Computed values

Sn3CSi12 in #42 by DFT-r2SCAN -> density 3.526 g/cm³, mean distance to the nearest neighbour 2.276 Å, lattice constant a 7.785 Å, lattice constant b 7.793 Å, lattice constant c 21.90 Å, mean distance from C to its 4 nearest neighbours 1.976 Å
BaSr2Y3Ag3In3 in #44 by DFT-PBEsol -> density 6.256 g/cm³, mean distance to the nearest neighbour 3.230 Å, lattice constant a 5.396 Å, lattice constant b 16.15 Å, lattice constant c 7.600 Å, mean distance from Sr to its 8 nearest neighbours 3.251 Å
MnFePt2Ni7 in #8 by DFT-r2SCAN -> density 11.52 g/cm³, mean distance to the nearest neighbour 2.488 Å, lattice constant a 8.159 Å, lattice constant b 3.615 Å, lattice constant c 9.244 Å, β of the conventional cell 105.4 °
CoAg3Ti4 in #21 by DFT-PBEsol -> density 7.699 g/cm³, mean distance to the nearest neighbour 2.703 Å, lattice constant a 5.498 Å, lattice constant b 7.952 Å, lattice constant c 5.664 Å, mean distance from Ti to its 12 nearest neighbours 2.815 Å
Ba5P3 in #193 by DFT-r2SCAN -> density 4.515 g/cm³, mean distance to the nearest neighbour 3.267 Å, lattice constant a 9.278 Å, lattice constant c 7.691 Å, mean distance from P to its 7 nearest neighbours 3.344 Å
Ni2AuAg3Pd6In3 in Cm by DFT-r2SCAN -> density 10.77 g/cm³, mean distance to the nearest neighbour 2.688 Å, lattice constant a 5.112 Å, lattice constant b 8.848 Å, lattice constant c 11.18 Å, β of the conventional cell 98.81 °
LaBi3In4O12 in #6 by DFT-r2SCAN -> density 8.476 g/cm³, mean distance to the nearest neighbour 2.189 Å, lattice constant a 5.634 Å, lattice constant b 8.179 Å, lattice constant c 6.026 Å, β of the conventional cell 90.70 °
HfZrCrMn3 in #160 by DFT-PBEsol -> density 9.661 g/cm³, mean distance to the nearest neighbour 2.549 Å, mean distance from Zr to its 16 nearest neighbours 2.911 Å, mean distance from Hf to its 16 nearest neighbours 2.911 Å
Sn2HgO2Cl2 in #12 by DFT-r2SCAN -> density 5.749 g/cm³, mean distance to the nearest neighbour 2.371 Å, lattice constant a 12.05 Å, lattice constant b 3.788 Å, lattice constant c 8.387 Å, β of the conventional cell 125.3 °
NbMo3As6 in #8 by DFT-r2SCAN -> density 7.765 g/cm³, mean distance to the nearest neighbour 2.528 Å, lattice constant a 13.32 Å, lattice constant b 3.330 Å, lattice constant c 9.668 Å, β of the conventional cell 124.1 °
La4RhAg3 in #25 by DFT-PBEsol -> density 7.771 g/cm³, mean distance to the nearest neighbour 2.932 Å, mean distance from La to its nearest neighbour 2.978 Å
Ba2Mg2BiAsH2 in #11 by DFT-r2SCAN -> density 5.068 g/cm³, mean distance to the nearest neighbour 2.694 Å, lattice constant a 9.139 Å, lattice constant b 4.564 Å, lattice constant c 9.571 Å, β of the conventional cell 90.16 °
Ag3Zn6GaB2O12 in #23 by DFT-r2SCAN -> density 6.206 g/cm³, mean distance to the nearest neighbour 1.792 Å, lattice constant a 4.790 Å, lattice constant b 7.824 Å, lattice constant c 14.27 Å, mean distance from B to its 4 nearest neighbours 1.493 Å
ZrPtNi2Pd2 in Imm2 by DFT-r2SCAN -> density 11.82 g/cm³, mean distance to the nearest neighbour 2.578 Å, lattice constant a 4.852 Å, lattice constant b 5.149 Å, lattice constant c 6.934 Å, mean distance from Ni to its 6 nearest neighbours 2.460 Å
Hf5ZrRuS in #1 by DFT-r2SCAN -> density 11.39 g/cm³, mean distance to the nearest neighbour 2.479 Å, lattice constant a 5.182 Å, lattice constant b 5.862 Å, lattice constant c 5.889 Å, mean distance from Zr to its nearest neighbour 2.415 Å
LaYAg2O2 in #74 by DFT-r2SCAN -> density 6.632 g/cm³, mean distance to the nearest neighbour 2.469 Å, lattice constant a 5.556 Å, lattice constant b 5.606 Å, lattice constant c 15.29 Å, mean distance from La to its 4 nearest neighbours 2.363 Å
ordered In0.5Al0.5Se in #62 by r2SCAN+rVV10 -> density 4.595 g/cm³, mean distance to the nearest neighbour 2.511 Å, lattice constant a 8.114 Å, lattice constant b 3.851 Å, lattice constant c 13.87 Å, mean distance from Se to its nearest neighbour 2.372 Å
Ta2CrS6 in #162 by r2SCAN+D3(BJ) -> density 5.795 g/cm³, mean distance to the nearest neighbour 2.414 Å, lattice constant a 5.852 Å, lattice constant c 5.857 Å, mean distance from Ta to its 6 nearest neighbours 2.450 Å, mean distance from Cr to its 6 nearest neighbours 2.403 Å
AgBC4P4 in #215 by DFT-HSE06 -> density 1.735 g/cm³, mean distance to the nearest neighbour 1.641 Å, lattice constant a 6.528 Å, mean distance from P to its nearest neighbour 1.537 Å
Y5Sc3P8 in #166 by DFT-r2SCAN -> density 4.008 g/cm³, mean distance to the nearest neighbour 2.751 Å, lattice constant a 7.858 Å, lattice constant c 19.23 Å, mean distance from P to its 6 nearest neighbours 2.778 Å
Y6SiC2I6 in C2/m by r2SCAN+D3(BJ) -> density 5.189 g/cm³, mean distance to the nearest neighbour 2.791 Å, lattice constant a 6.882 Å, lattice constant b 11.92 Å, lattice constant c 10.76 Å, β of the conventional cell 102.3 °
ordered Ta0.5Nb0.5MoS3.5Se0.5 in #8 by r2SCAN+D3(BJ) -> density 5.606 g/cm³, mean distance to the nearest neighbour 2.429 Å, lattice constant a 25.14 Å, lattice constant b 3.274 Å, lattice constant c 5.678 Å, β of the conventional cell 102.9 °
MgAgLa4HgSn in #47 by DFT-r2SCAN -> density 6.965 g/cm³, mean distance to the nearest neighbour 3.368 Å, lattice constant a 4.193 Å, lattice constant b 7.534 Å, lattice constant c 7.601 Å, mean distance from Mg to its 14 nearest neighbours 3.659 Å
Ba2MgSn2 in #12 by DFT-PBEsol -> density 5.255 g/cm³, mean distance to the nearest neighbour 3.207 Å, lattice constant a 12.29 Å, lattice constant b 5.175 Å, lattice constant c 12.23 Å, β of the conventional cell 119.4 °
Ir3RuO8 in R-3 by DFT-r2SCAN -> density 11.46 g/cm³, mean distance to the nearest neighbour 1.992 Å, lattice constant a 6.911 Å, lattice constant c 8.466 Å, mean distance from Ru to its 6 nearest neighbours 1.985 Å, mean distance from Ir to its 6 nearest neighbours 2.005 Å
Y2Pd12BiSb in #139 by DFT-r2SCAN -> density 10.92 g/cm³, mean distance to the nearest neighbour 2.844 Å, lattice constant a 8.114 Å, lattice constant c 8.248 Å, mean distance from Sb to its 12 nearest neighbours 2.860 Å, mean distance from Bi to its 12 nearest neighbours 2.909 Å
LaScNi4 in #191 by DFT-r2SCAN -> density 6.880 g/cm³, mean distance to the nearest neighbour 2.517 Å, lattice constant a 3.982 Å, lattice constant c 7.358 Å, mean distance from Ni to its 7 nearest neighbours 2.615 Å
ordered In0.75Ga0.25Te0.25Se0.75 in #6 by r2SCAN+D3(BJ) -> density 5.390 g/cm³, mean distance to the nearest neighbour 2.630 Å, lattice constant a 6.959 Å, lattice constant b 4.032 Å, lattice constant c 17.25 Å, β of the conventional cell 97.58 °
ZrTi7Au2Ag2 in I4mm by DFT-r2SCAN -> density 8.155 g/cm³, mean distance to the nearest neighbour 2.837 Å, lattice constant a 4.277 Å, lattice constant c 23.06 Å, mean distance from Zr to its 12 nearest neighbours 2.971 Å, mean distance from Ti to its 12 nearest neighbours 2.914 Å
ordered TaSe0.75S1.25 in #8 by r2SCAN+D3(BJ) -> density 7.444 g/cm³, mean distance to the nearest neighbour 2.493 Å, lattice constant a 11.78 Å, lattice constant b 6.810 Å, lattice constant c 7.433 Å, β of the conventional cell 123.0 °
ScIrRuAs2 in F222 by DFT-r2SCAN -> density 9.653 g/cm³, mean distance to the nearest neighbour 2.563 Å, mean distance from Ru to its 4 nearest neighbours 2.426 Å, mean distance from Ir to its 4 nearest neighbours 2.426 Å
Hf2VTe6 in #12 by rVV10 -> density 7.251 g/cm³, mean distance to the nearest neighbour 2.847 Å, lattice constant a 15.04 Å, lattice constant b 3.919 Å, lattice constant c 9.577 Å, β of the conventional cell 107.8 °